| compound | symmetry | functional | net magnetization [μB/atom] |
|---|---|---|---|
| orthorhombic BaYCuTe₃ | Cmcm | PBEsol | 0.00 |
| monoclinic K₂Cu₂Cd(CN)₆ | Cm | r2SCAN | 0.00 |
| tetragonal KBaNbS₄ | I4̄ | r2SCANh | 0.00 |
| cubic LuIrTe | F4̄3m | PBE | 0.00 |
| MgSn | P4/mmm | PBE | 0.00 |
| SrCuN | Cmcm | r2SCAN | 0.00 |
| double perovskite Sr₂LuBiO₆ | - | PBE | 0.00 |
| monoclinic KVP₂S₇ | C2 | r2SCAN | 0.00 |
| orthorhombic Na₂RhH₅ | Fmm2 | r2SCAN | 0.00 |
| trigonal K₃Au₅Si₂ | P3̄m1 | r2SCAN | 0.00 |
| tetragonal Zr₂RuPtSb₂ | I4̄2d | r2SCAN | 0.00 |
| monoclinic ordered Bi₂Te₀.₅Se₂.₅ | Pm | optB86b-vdW | 0.00 |